monoclinic LiY2RuO6 in P21/c, #14 | r²SCAN (remark: doubtful) | CBM effective mass 1.92 m₀